First-principles data

Task: estimate the rev-vdW-DF2 result for SiH4 adsorbed on Si-terminated PtSi(011) (axes b < a < c) precovered with 10.1 F per nm² (1.58 nm² cell) (remark: the surface itself rearranges; the layer rearranges into a lower form than its reference; an adsorbed state may be short-lived; it may split as it lands; the layer has a lower arrangement that the search missed; may include a further rebuilding of the surface).
Answer: Si-H bond length within the adsorbate 1.49 Å

Task: estimate the CCSD(T)//ωB97X-D3(BJ) result for gas-phase silyl group transfer between WO2Cl2 and Si2Cl6 producing WO2(SiCl3)Cl and SiCl4 (remark: not checked against measurements).
Answer: reaction enthalpy at 298 K 29.1 kJ/mol